Computed values

We ran r2SCAN+rVV10 on the interface between Ti(0001) and NiSi(210) (MnP type) and found that its interfacial distance is 1.64 angstrom. We ran r2SCAN+rVV10 with HSE06 band edges on the MoS2/PdSe2 vdW heterojunction (remark: this method failed a lab check: barrier for holes) and found that its VBM of PdSe2 relative to MoS2 is 0.230 eV. When tetragonal In(101) on top of monoclinic Ta2O5(100) is calculated with r2SCAN+rVV10 with HSE06 band edges (remark: this method failed a lab check: a barrier's change between two metals on one substrate), the n-type SBH is 0.25 eV and the p-type SBH is 4.44 eV. We ran r2SCAN+rVV10 on the SnS2/WS2 vdW heterojunction and found that its interlayer binding energy is 15.00 meV/Å², its interlayer distance is 3.40 angstrom and its interface dipole (ID) is -0.008 eV.